Computed values

the hafnium aluminum boride Hf2AlB6 (P6/mmm) was studied in DFT (PBEsol), where its C33 equals 386.6 GPa, its C44 equals 189.6 GPa, its Hill-averaged Poisson ratio equals 0.182, its polycrystalline P-wave velocity equals 7.493 km s⁻¹, its transverse elastic wave velocity in the polycrystal equals 4.670 km s⁻¹ and its elastic-constant Debye temperature T_D equals 728.1 K.